First-principles data

* CaCuBi [F-43m], (110) surface, 9.3 Å film: PBEsol mean distance to the nearest neighbour 2.766 Å, distance between the film's outermost nuclei 7.161 Å, shortest distance between two atoms 2.686 Å
* orthorhombic Ta2NbWRu2 [Cmmm], (100) face, 8.9 Å thick layer: r²SCAN mean distance to the nearest neighbour 2.677 Å, distance between the film's outermost nuclei 6.763 Å, shortest distance between two atoms 2.576 Å